DFT results

an adlayer of Cp on Si-terminated hexagonal MoSi2(10-11) (1.78 nm² cell) was studied in optB88-vdW//rev-vdW-DF2 (remark: not checked against measurements), where its ΔEf per adsorbate at 0.6 nm^-2 vs. CH4(g) and H2(g), mean equals 5.31 eV and its ΔEf per adsorbate at 1.7 nm^-2 vs. CH4(g) and H2(g), mean equals 5.52 eV.
An O atom (bonded to 2 In and 2 Zn; to 1 In and 2 Zn without the defect; 3.06 Å from the defect) at interstitial H (charge -1; as a hydroxyl; nearest metals Zn at 2.3 Å, Zn at 2.5 Å, In at 2.7 Å, In at 2.9 Å and In at 2.9 Å) in amorphous oxide of In and Zn in the atomic ratio 2:1 was studied in HSE06 on r²SCAN geometries (remark: such values missed their lab check; a learned potential made the glass; it may ionize in a larger cell; metals trap two of the electrons, and in HSE06 such forms are almost never as stable as charge +1; includes a lasting rearrangement of the glass), where its ¹⁷O C_Q equals -2.62 MHz.
Within RPBE on r²SCAN+rVV10 geometries, a tetragonal PbTiO3(001) film (space group P4mm) between two short-circuited SrO-terminated SrRuO3(001) electrodes (17 cation planes thick, ending in TiO2, cubic perovskite SrRuO3 strained to fit the film, abrupt single-domain model, with Zr in place of all the outermost cations at its top interface, at the bottom electrode) (remark: the same calculation in r2SCAN+rVV10 missed its lab check; sensitive to spin; a band edge is near the Fermi level in r2SCAN+rVV10, so carriers may spill into the film; carriers spilled into the film in r2SCAN+rVV10, so barriers and fields reflect a pinned band edge, not the interface; includes any change in the interface's bonding) is found to have an n-type SBH difference between polarization states (away from minus toward the electrode) of 1.80 eV.
C14 ZrOs2 (r2SCAN structure) was studied in PBEsol + Boltzmann transport with a constant relaxation time (remark: the same calculation in r2SCAN missed its lab check on Hall coefficients for a constant mean free path), where its 295 K ordinary Hall coeff. (low field, B along a, − for electrons, + for holes) equals 2.43 ×10⁻¹⁰ m³/C, its ordinary Hall resistivity per unit field ρH/B at 295 K for weak B along c (negative for electron-like conduction) equals -5.90 ×10⁻¹⁰ m³/C and its direction-averaged initial slope dρ_H/dB of the ordinary Hall resistivity at 295 K (negative if electron-like) equals -0.348 ×10⁻¹⁰ m³/C.
Within HSE06, GaN (wurtzite), Mg content 12.5% and Zr content 12.5% of cation sites (stress-free, one quasi-random Ga36Mg6Zr6N48 cell) (remark: not checked against measurements) is found to have a kt2 (electromechanical coupling) of 8.1 %.
Ta incorporated on the Hf sublattice (Ta_Hf) in monoclinic HfO2 [P2_1/c, monoclinic] (charge 0, spin 1/2, about C1 symmetry, nucleus: Hf with 7 O at 2.04 to 2.26 Å, 3.29 Å from the atom with the most spin) was studied in DD-PBE0 on HSE06 geometries (remark: hardly checked against measurements for such a metal; the isotropic part lacks core polarization), where its A_iso(¹⁷⁷Hf) equals 7.07 MHz and its ¹⁷⁷Hf anisotropic hyperfine parameter b (A∥ = a + 2b) equals 0.26 MHz.
Within BEEF-vdW on rev-vdW-DF2 geometries, an ordered monolayer of the carboxylic acid C3H6O2 (R-COOH → RCOO* + ½ H2, R = ethyl) on unmodified tungsten (110) (4.72 molecules per nm², 1 per cell) (remark: this kind of calculation missed its lab check; such changes were mostly too negative) is found to have a WF shift vs. uncoated substrate of -2.03 eV.
a freestanding ZrO2 membrane with (001) faces and 6 cation layers, derived from the polar oIII polymorph (Pca2_1) (polar axis c, at -3% biaxial strain, bare, faces named by its polarization as cut) was studied in r²SCAN+rVV10 (remark: not checked against measurements; the film left that phase as it relaxed, and what it became depends on the search), where its average bond distance in metal layer 1 counting from the positively polarised surface equals 2.042 Å, its average bond distance in metal layer 2 counting from the positively polarised surface equals 2.103 Å, its average bond distance in metal layer 3 counting from the positively polarised surface equals 2.123 Å, its average bond distance in metal layer 4 counting from the positively polarised surface equals 2.123 Å, its average bond distance in metal layer 5 counting from the positively polarised surface equals 2.104 Å and its average bond distance in metal layer 6 counting from the positively polarised surface equals 2.042 Å.
An O atom (bonded to 2 Si at 1.63 to 1.69 Å with an angle of 117°; 3.3 Å from the defect's centre; 0.5 Å into the Si from the interface) at a Si dangling bond (backed by three Si, a model of the Pb1 centre) (charge 0; spin moment 1 μB; 1.0 Å into the Si from the interface) in a stack of SiO2/Si(001) under 1.5% biaxial compressive strain was studied in HSE06 (remark: one small model of the interface), where its net charge on O from ground-state IAO population analysis equals -0.88 e.
Within r²SCAN+rVV10//rev-vdW-DF2, the formation of Rh(acac)2* + acac* from Rh(acac)3* on Rh(211) (acac: acetylacetonate) (remark: this method puts whole depositions too far uphill; the slab's lower magnetic state isn't used) is found to have a reaction energy with each species adsorbed separately of -2.59 eV.
Within PBEsol on rescaled r²SCAN geometries, a substrate-free layer, 0.65 nm thick, parallel to the (11-20) plane of Pd2Si [P-62m, hexagonal] (10 atomic layers, unlike faces with the top one Pd-terminated and cut 0.44 Å above the next Pd layer, 300 K, current along [1-100]) (remark: not checked against measurements) is found to have a ballistic conductance per unit width G/W of 3.67 G₀/nm, an area-specific ballistic conductance G_bal/A of 0.442 ×10¹⁵ S/m², a ballistic conductance per unit area normalised by its bulk value of 1.28 and a CRTA conductivity divided by the bulk value at identical τ of 0.832.
rutile TiO2 with 2 La for Ti and 2 interstitial H in 8 formula units (lowest arrangement found, stress-free, space group P-1, the ideal rutile cell's axes a ≤ b, single domain at 0 K and fixed strain) was studied in r²SCAN+rVV10 with PBEsol's Born charges and ε∞ (remark: this method missed its lab check; the rutile cell is probably only metastable; the rutile cell is partly reconstructed; functionals disagree on whether it's polar; undoped rutile TiO2 comes out much too soft), where its c-axis large-signal dielectric constant κ for a ±1 MV/cm field swing equals 103, its c-axis induced polarization at E = 1 MV/cm equals 9.00 μC cm⁻² and its stored energy density U under an electric field of 1 MV/cm along c equals 4.03 J/cm³.